Simulation summary

(001)-oriented SnF$_{4}$ surface, reaction Sn* + 4 F* + 3 SiCl4(g) → Sn vacancy + SnFCl3(g) + 3 SiFCl3(g) at a top Sn atom (originally bonded to 6 F), 1.65 nm² cell by HSE06-D3(BJ)//r2SCAN+rVV10 (remark: r2SCAN+rVV10 missed its lab check on which materials etch) => net reaction energy per atom removed 1.34 eV
In$_{2}$O$_{3}$(111) (bixbyite, Ia-3, fluorinated surface, 3.4 F/nm²), reaction In* + 3 F* + 3 H(Me2amd)(g) → In vacancy + In(Me2amd)3(g) + 3 HF(g) (Me2amd = N,N'-dimethylacetamidinate) at a top In atom (originally bonded to 3 O and 3 F), 1.78 nm² cell by ωB97M-V//r2SCAN+rVV10 (remark: r2SCAN+rVV10 missed its lab check on which materials etch) => net reaction energy per atom removed 6.08 eV
α-AlF$_{3}$ (01$\bar{1}$2) surface with one additional AlF$_{3}$ unit on it, reaction Al* + 3 F* + 3 SiCl4(g) → AlCl3(g) + 3 SiFCl3(g) at the added Al atom (originally bonded to 5 F), 1.92 nm² cell by HSE06-D3(BJ)//r2SCAN+rVV10 (remark: r2SCAN+rVV10 missed its lab check on which materials etch) => net reaction energy per atom removed 2.35 eV
ZrF$_{4}$ (amorphous), reaction Zr* + 4 F* + 3 CH4(g) → Zr vacancy + ZrF(CH3)3(g) + 3 HF(g) at a top Zr atom (originally bonded to 6 F), 1.39 nm² cell by ωB97M-V//r2SCAN+rVV10 (remark: r2SCAN+rVV10 missed its lab check on which materials etch; one site of one small amorphous model) => net reaction energy per atom removed 10.26 eV
(100)-oriented HfF$_{4}$ surface, reaction Hf* + 4 F* + Hacnac(g) → Hf vacancy + HfF3(acnac)(g) + HF(g) (acnac = 4-iminopent-2-en-2-olate) at a top Hf atom (originally bonded to 6 F), 1.52 nm² cell by HSE06-D3(BJ)//r2SCAN+rVV10 (remark: r2SCAN+rVV10 missed its lab check on which materials etch) => net reaction energy per atom removed 2.97 eV
GaF3(01-12) at its fivefold site, reaction Ga* + 3 F* + PMe3(g) → Ga vacancy + GaF3(PMe3)(g) at a top Ga atom (originally bonded to 5 F), 2.01 nm² cell by r2SCAN+rVV10 (remark: not checked against measurements) => net reaction energy per atom removed 2.91 eV
fluorinated α-Al2O3(0001), with 15.3 F per nm², reaction Al* + 3 F* + 2 pyridine(g) → Al vacancy + AlF3(py)2(g) (py = pyridine) at a top Al atom (originally bonded to 3 O and 3 F), 1.37 nm² cell by HSE06-D3(BJ)//r2SCAN+rVV10 (remark: not checked against measurements) => net reaction energy per atom removed 1.87 eV
fluorine-terminated rutile SnO$_{2}$(110) at 9.3 F nm⁻², reaction Sn* + 4 F* + 3 Hhfac(g) → Sn vacancy + SnF(hfac)3(g) + 3 HF(g) at a top Sn atom (originally bonded to 5 O and 1 F), 1.29 nm² cell by r2SCAN+rVV10 (remark: this method missed its lab check on which materials etch; sensitive to the slab's thickness) => net reaction energy per atom removed 5.41 eV